Calculated properties

Al [Fm-3m], interstitial F, under 1 bar of F2, if no compound forms
functional: r2SCAN
remark: not checked against measurements; beyond the dilute limit, so only a formal value
log10 of the equilibrium concentration of dissolved F in atoms per host atom at 100 °C: 25.3
log10 of the equilibrium concentration of dissolved F in atoms per host atom at 400 °C: 12.4
log10 of the equilibrium concentration of dissolved F in atoms per host atom at 800 °C: 6.6

gaseous SiF3(OMe), name: trifluoro(methoxy)silane
functional: CCSD(T)//ωB97X-D3(BJ)
remark: not checked against measurements
ionization energy without geometry relaxation: 12.32 eV
adiabatic ionization energy: 11.36 eV

IrZr [Cmcm, no. 63]
functional: r2SCAN with spin–orbit coupling
remark: not checked against measurements
squared Drude plasma frequency (ħω_p)² along a: 30.6 eV²
ħ²ω_p² (Drude, E ∥ b): 4.79 eV²
square of the intraband plasma energy along the c axis: 12.6 eV²

amorphous HfO2 with 6.7 OH per nm², surface Hf atom (bonded to 6 O, and to S of the adsorbate; 3.3 Å below the adsorbate-free surface's top heavy atom) beside intact adsorbed PhSH, coverage 0.84 per nm²
functional: PBEsol ΔSCF on r2SCAN+rVV10 geometries
remark: its lab check passed, but had no case like this; one small patch, and a learned potential made the glass; less sure for a transition metal in a compound
Hf 4f7/2 core-level shift with respect to the substrate line: 0.22 eV

W [Im-3m, no. 229], Cu substituting for W at the (112) coherent twin boundary
functional: PBEsol on r2SCAN geometries
remark: not checked against measurements
segregation energy at the site closest to the fault plane (negative = bound): 0.032 eV
E_seg at the most stable site near the fault, negative for binding: -0.464 eV

Mo(110) (clean surface), ordered monolayer of the thiol C4H10S (R-SH → RS* + ½ H2, R = butyl)
functional: optB88-vdW on rev-vdW-DF2 geometries
remark: this kind of calculation missed its lab check
most stable coverage by energy per molecule (among 3.58, 4.09 and 4.77): 3.58 molecules/nm²

HfSiO4 [I41/amd, no. 141], P-vacancy pair (P_Si–Va_O), ground-state structure at each charge state q
functional: DD-r2SCAN
remark: not checked against measurements
transition level (−/+) above E_v: 6.68 eV
pressure coefficient of the (+1/-1) transition level relative to the valence band maximum: 16 meV/GPa
linear pressure coefficient of E_CBM − ε(+1/-1): 8 meV/GPa

gas-phase electron–FeOF2 collision process yielding the FeOF⁺ fragment ion, a neutral F atom and 2 free electrons
functional: ωB97M-V//ωB97X-D3(BJ)
remark: not checked against measurements; a ground state's spin is unsure
thermodynamic threshold energy at 0 K: 14.25 eV

the reaction Ti(N(CH3)2)(Cp)* → Ti(N(CH3)2)* + (Cp)* on Si-terminated C54-TiSi2(111)
functional: r2SCAN+rVV10//rev-vdW-DF2
remark: the same calculation in rev-vdW-DF2 missed its lab check; no saddle, and the path may rise further
maximum energy along the proposed reaction path, relative to the adsorbed reactant: 1.96 eV

SiH3 on Si-terminated t-WSi2(112), cell cross-section 1.24 nm^2
functional: rev-vdW-DF2
remark: at best metastable in rev-vdW-DF2
Φ at 0.8 adsorbates per nm²: 4.64 eV
mean atoms-in-molecules (Bader) net charge per adsorbate at 0.8 per square nanometre: 0.06 e

Pd2 cluster on Ru(0001), lowest total energy among the structures sampled, no cluster-surface reaction
functional: r2SCAN+rVV10
remark: this method missed its lab check; this method wrongly makes the bulk metal magnetic
energy per metal atom referenced to the bulk phase of the metal: 0.22 eV

a Si dangling bond (backed by two Si and one O) with added NH2 near the interface of HfO2 on Si(001), 0.5 Å into the Si from interface 1, the upper (001) face of Si against HfO2
functional: r2SCAN
remark: one site in one model; the site was built around H, so may be tight; a lower structure may be missing; not checked against measurements
NH2 binding energy (positive = bound) vs. the free radical, charge state 0 before and after: 4.05 eV
binding energy (positive if bound) relative to a free NH2 radical (Fermi level at the VBM of Si): 4.05 eV
binding energy (positive if bound) relative to a free NH2 radical (Fermi level at mid-gap of Si): 4.05 eV
binding energy (positive if bound) relative to a free NH2 radical (Fermi level at the CBM of Si): 4.05 eV

β-Si3N4 [P63/m, no. 176], Sb on the N site (Sb_N), at the N site with 3 Si neighbors (average distance 1.74 Å), spin moment 1 μB in the +1 charge state and 0 μB in the 0 charge state
functional: HISS
remark: it has rearranged away from the named sites; one charge is never the lowest (negative U); such values missed their lab check
Franck–Condon shift d_FC in charge state +1, from the geometry of charge state 0: 1.24 eV
S_HR in charge state +1, from the geometry of charge state 0: 24
effective phonon energy ħΩ in charge state +1, along the +1/0 configuration coordinate: 46 meV
Franck–Condon shift d_FC in charge state 0, from the geometry of charge state +1: 1.39 eV
S_HR in charge state 0, from the geometry of charge state +1: 27
effective phonon energy ħΩ in charge state 0, along the +1/0 configuration coordinate: 47 meV

perovskite SrTiO3 with 3 La for Sr and 3 Al for Ti in 8 formula units, one quasi-random cell, stress-free, space group P1
functional: r2SCAN+rVV10
remark: not checked against measurements
ECN of La: 10.9
maximum deviation of lanthanum from its ideal crystallographic position: 0.14 Å
mean Ti–X distance (X = bonded atom): 1.945 Å
shortest bond distance involving titanium: 1.901 Å
ECN of Ti: 6
maximum deviation of titanium from its ideal crystallographic position: 0.05 Å

ZrSi2 [Cmcm], Cu on Si's site, the 4c Si site whose nearest neighbor is Si at 2.39 Å
functional: r2SCAN + defect scattering theory
remark: not checked against measurements; may not be converged with the cell's size
Tr(Δρ_0)/(3c) (c → 0): 18.3 μΩ cm per at.%
dilute-limit defect resistivity per at.% for current along a: 14.5 μΩ cm per at.%
Δρ_0,b/c in the dilute limit: 29.6 μΩ cm per at.%
Δρ_0,c per at.% in the dilute limit: 10.7 μΩ cm per at.%

nitrogen substituting for oxygen in amorphous indium gallium zinc oxide (In:Ga:Zn = 2:2:1), O site whose first coordination shell was In, Zn, In and In at 2.12, 2.13, 2.19 and 2.25 Å, respectively
functional: HISS
remark: a learned potential made the glass; not checked against measurements, and a related check on crystals missed; one site in one model
transition level (−/+) below E_c: 1.21 eV
transition level (−/+) above E_v: 2.12 eV

wurtzite AlN [P63mc], Pb on Al's site, charge +1, no free-carrier scattering, averaged over directions
functional: HSE06 (partly with r2SCAN force constants) + T-matrix and Boltzmann transport
remark: the same calculation in r2SCAN missed its lab check on dopants that give free carriers; the defect's scattering is probably a little low; from a small supercell, whose images affect the defect strongly
defect concentration for a 10% reduction in lattice thermal conductivity at 300 K: 1.4e+18 cm⁻³
defect concentration for a 50% reduction in lattice thermal conductivity at 300 K: 3.9e+19 cm⁻³

TaC [Fm-3m, no. 225], vacancy-assisted Si migration, replacing tantalum, with a tantalum-site vacancy as its partner
functional: PBEsol on r2SCAN geometries
remark: the same calculation in r2SCAN missed its lab check; a saddle isn't fully relaxed
activation energy for diffusion with a frozen-in vacancy concentration: 4.62 eV

F atom elimination from ReOF upon gas-phase electron capture to leave the ReO⁻ anion
functional: CCSD(T)//ωB97X-D3(BJ)
remark: not checked against measurements; some of this molecule's thresholds have a large triples correction
thermodynamic threshold energy at 0 K: 4.25 eV

Te-doped rutile TiO2 (3 Te replacing Ti in 8 formula units), one special quasirandom structure, relaxed to zero stress, C2, a ≤ b in the ideal rutile setting
functional: PBEsol
remark: not checked against measurements
a-axis length: 4.855 Å
b-axis lattice constant: 4.855 Å
lattice parameter c: 3.102 Å
V/f.u.: 36.47 Å³
largest deviation of α, β or γ from 90°: 3.7 degrees

gaseous Zn(NEt2)2⁻, doublet, anion of: bis(diethylamido)zinc
functional: ωB97X-D3(BJ)
remark: the ion is at best metastable
Zn–N distance (center to ligand): 1.957 Å
θ(N–Zn–N): 111 degrees

gas-phase ion-pair formation e⁻ + GeH2(NHMe2) → GeH2⁻ + HNMe2⁺ + e⁻
functional: CCSD(T)//ωB97X-D3(BJ)
remark: not checked against measurements
thermodynamic threshold energy at 0 K: 8.45 eV

interstitial Ru in amorphous HfSiO4, ensemble mean over amorphous models, lowest-energy site in each
functional: DD-PBE0 on r2SCAN geometries
remark: not checked against measurements; a learned potential made the glass
transition level (3+/4+) above E_v: 1.62 eV
triple donor level (2+/3+) above E_v: 2.80 eV
double donor level (+/2+) above E_v: 4.27 eV
donor level (0/+) above E_v: 4.76 eV
acceptor level (−/0) above E_v: 5.23 eV

gas-phase reaction MoF3 → MoF2 + F
functional: PBE0-D3(BJ)
heat of reaction, ΔH, at 298 K: 517.1 kJ mol⁻¹
ΔS_rxn (298 K, 1 bar): 138 J/(mol K)